First-principles data

r²SCAN gives K on Ge's site in zinc-blende GeSi (F-43m) a QTAIM charge of the K atom with the defect in the +1 charge state of 0.72 e and a QTAIM charge of the K atom with the defect in the 0 charge state of 0.68 e.